Calculated properties

We ran r2SCAN on the ErPtSn (0001) surface (space group P$\bar{6}$2m, No. 189) (Pt$_2$Sn$_3$ termination above Er$_3$Pt) and found that its work function is 4.76 eV.
We ran r²SCAN with HSE06 band edges on a magnesium dopant on a gallium site in Ga$_3$O$_7$P (space group R3m, No. 160) (in the growth that favours it most) (remark: further charges may be stable) and found that its formation energy with Fermi level in mid gap is 0.99 eV.
We ran HSE06 on Mg on In's site in chalcopyrite InGaP2 (space group I-42d) and found that its transition level above valence band (0/-1) is 0.04 eV and its transition level below conduction band (0/-1) is 1.93 eV.
When interstitial oxygen in CaO$_4$Sc$_2$ (space group Cmcm, No. 63) (in the growth that favours it most) is calculated with r²SCAN with HSE06 band edges, the formation energy with Fermi level in mid gap is 2.62 eV.
When a sulfur monovacancy in BaS$_3$ (space group P$\bar{4}$2$_1$m, No. 113) (site 4e at 0.18 0.68 0.48) is calculated with DD-RSH-CAM (remark: further charges may be stable), the transition level above valence band (+1/0) is 0.46 eV and the transition level below conduction band (+1/0) is 2.47 eV.
When CrF$_6$Ta (space group I4/mmm, No. 139) is calculated with r2SCAN, the nearest neighbours (Ta–F) is 1.91 Å and the nearest neighbours (Cr–F) is 1.97 Å.
When a defect pair of an interstitial fluorine atom and an interstitial fluorine atom in wurtzite GaN is calculated with HSE06, the net spin moment (charge -1) is 1 μB and the net spin moment (charge -2) is 0 μB.
When electron self-trapping in AlN (space group P4$_2$/mnm, No. 136) is calculated with r2SCAN (remark: no self-trapped carrier was found), the trapping energy is 0.00 eV.